DFT results

Q: What does PET-OMat-S (machine-learned potential) give for InGa3C3 (P-6m2)?
A: The C44 is 26.11 GPa.

Task: estimate the CHGNet 0.3.0 (machine-learned potential) result for CaPbMo2O8 (I-4).
Answer: C44 14.89 GPa and Poisson's ratio from the Hill-averaged bulk and shear moduli 0.381

Q: What does MACE-MPA-0 (machine-learned potential) give for AlLa2O6Y (R-3)?
A: The C44 is 40.04 GPa and the Poisson's ratio from the Hill-averaged bulk and shear moduli is 0.343.

Q: What does PET-OMAD-S (machine-learned potential) give for CGe4Si5 (I-4m2)?
A: The C44 is 64.21 GPa.

Task: estimate the MACE-MPA-0 (machine-learned potential) result for Ge3Si2Sn (P3m1).
Answer: C44 28.14 GPa

Q: What does MACE-MPA-0 (machine-learned potential) give for FeMnNi (P3m1)?
A: The C44 is 70.91 GPa and the Poisson's ratio from the Hill-averaged bulk and shear moduli is 0.258.

Q: What does PBE+D3(BJ) give for BrPZn2 (P3m1) (remark: doubtful)?
A: The C44 is 6.05 GPa, the Poisson's ratio from the Hill-averaged bulk and shear moduli is 0.409, the longitudinal sound velocity vl (polycrystalline) is 3.276 km/s, the polycrystalline transverse sound velocity is 1.284 km/s and the elastic-constant Debye temperature TD is 151.4 K.

Q: What does PET-OMAD-S (machine-learned potential) give for ordered Hf1.5Ti0.5CN (P4mm)?
A: The C44 is 135.8 GPa.